DFT results

FeMg₄Pd₄Pt₅ in Cc, widely separated impurity pair by PET-OMat-S (machine-learned potential) => E(pair) − E(isolated defects) 0.135 eV
Au₂CaCuIn₃Y₂ in Amm2 by SOGGA => D(E) averaged from about 0.2 eV below to about 0.2 eV above E_F 0.420 states/eV per atom
VW in Imma by PET-OMAD-S (machine-learned potential) => mean atomic volume 14.3 Å³/atom
BaLa4 in I4/mmm, (101) surface, 11.0 Å film by HSE => work function φ 2.76 eV
Be₂MgN₂(101̄1) in P3̄m1, film thickness 6.8 Å by GGA-PBEsol => ionisation energy 4.18 eV
ordered HfTaSe₃.₅Te₀.₅ in Pm, neutral Ta interstitial, 24-atom simulation cell, with respect to the elemental phases by optB88-vdW (remark: doubtful: it includes the strain energy of another functional's geometry) => energy of formation 0.70 eV
MgSe₂TeZn₂(010) in Cm, film thickness 8.3 Å by HSE => ionisation energy 6.32 eV
AlCr₅ in Cmmm by GGA-PBEsol (remark: doubtful) => a-axis lattice constant 4.076 angstrom, unit-cell edge length b 12.11 angstrom, cell length c 2.891 angstrom, ρ 6.680 g/cm3, avg. NN distance r_NN 2.448 angstrom, minimum nearest-neighbour distance 2.433 angstrom
In₂Pd₉Y in P4/mmm, neutral In vacancy defect, 24 atoms/cell by r²SCAN => mean radial shift ⟨Δr⟩ of the defect's first neighbours (negative if inward) -0.037 angstrom, maximum atomic displacement in the host lattice 0.090 angstrom
Mn₂O₈WZr(100) in Cmmm, film thickness 9.7 Å by HSE (remark: not the ground state) => max. atomic spin moment m_s 4.278 Bohr magnetons
InNSc₂Y in P4/mmm, neutral H in an interstitial position, 30-atom simulation cell, with respect to the elemental phases by LDA (remark: doubtful: it includes the strain energy of another functional's geometry) => energy of formation -0.25 eV
InNiSb(110) in F4̄3m, film thickness 8.7 Å by SG4 => D(E) averaged from about 0.2 eV below to about 0.2 eV above E_F 0.360 states/eV per atom
Pd₃Ta(0001) in P6₃/mmc, film thickness 11.5 Å by r²SCAN => avg. NN distance r_NN 2.687 angstrom, film thickness measured between the outermost atomic centers 9.273 angstrom, minimum nearest-neighbour distance 2.649 angstrom
GeO₃Sn in P2₁/c by rVV10 => lowest Γ-point phonon frequency excluding acoustic modes (imaginary reported as negative) 45.13 cm-1
AgY₅Zn₂ in Fmmm by BEEF-vdW => D(E) averaged from about 0.4 eV below to about 0.4 eV above E_F 1.209 states/eV per atom
TaSn3S2Se6 in P2/m by LDA => D(E) averaged from about 0.4 eV below to about 0.4 eV above E_F 0.236 states/eV per atom
Ga₄HgSb₄Te in R3m, substitutional Sn impurity at the Sb site (site 3 of 4), 1-in-16 replacement by r2SCAN+D3(BJ)-ATM+SOC (remark: doubtful: it includes the strain energy of another functional's geometry) => ΔE_sub 0.71 eV
ordered AgInTe₀.₅S₁.₅ in C2 by GGA-PBEsol => mean atomic volume 25.9 Å³/atom
Pd3AgCu2 in P-3m1, (10-10) surface, 4.7 Å film by HSE (remark: doubtful: the k-mesh, or the interpolation on it, may be too coarse) => work function φ 4.88 eV
Ag₂AsCuS₄ in C2 by GGA-PBEsol => mixing energy relative to Cu₃AsS₄ and Ag₃AsS₄ in the I4̄2m structure -2.663 meV atom⁻¹
Mo₇Ta in R3̄m by GGA-PBEsol => compression modulus 273 GPa
GST124 in R3m, substitutional Ag impurity at the Sb site (site 2 of 2), 1-in-8 replacement by r2SCAN+rVV10 => ΔE_sub 0.39 eV
sodium peroxide in P6̄m2 by MACE-MPA-0+D3(BJ) (machine-learned potential) => compression modulus 52 GPa
LaSr₂Te₃ in P3̄m1 by r²SCAN => a-axis lattice constant 4.654 angstrom, cell length c 11.59 angstrom, ρ 5.324 g/cm3, avg. NN distance r_NN 3.300 angstrom, minimum nearest-neighbour distance 3.284 angstrom